| Compound | Symmetry | System | Functional | Result |
|---|---|---|---|---|
| RbKPb2Sb2 | P3m1, no. 156 | - | PBEsol | B0 20 GPa |
| Te3As4 | R-3m, no. 166 | under uniaxial strain of +3% in the [0001] direction | r²SCAN+D3(BJ) | a-axis length 3.946 angstrom; c-axis length 81.86 angstrom; calculated density 6.160 g/cm^3; mean distance to the closest neighbouring atom 2.762 angstrom; minimum distance from As to its nearest neighbors 2.589 angstrom; longest As–neighbour distance in the first coordination sphere 2.963 angstrom |